First-principles data

## amorphous InGaZnO4, O atom (bonded to 2 In and 1 Ga; 3.18 Å from the defect) at an O vacancy (charge +2; the missing O was bonded to 3 In and 1 Ga; nearest metals In at 2.1 Å, Ga at 2.3 Å, In at 2.5 Å, In at 3.0 Å and Ga at 3.3 Å)
DFT-r2SCAN results
remark: not checked against measurements; a learned potential made the glass; includes a lasting rearrangement of the glass; without the cell's charged background, about 0.2 eV higher per unit of positive charge; with the core hole its sign may differ
O 1s BE shift (initial state only) vs. mean O BE of the defect-free film: -0.07 eV
initial-state contribution to the O 1s binding energy shift, referenced to the same atom with no defect present: 0.09 eV